Simulation summary

Lu₂NS (P6₃/mmc, #194), (101̄3)-oriented surface | r2SCAN meta-GGA | work function 2.87 eV
manganese antimonate (P321, #150), (033̄2)-oriented surface | r²SCAN+U | ionization potential 6.34 eV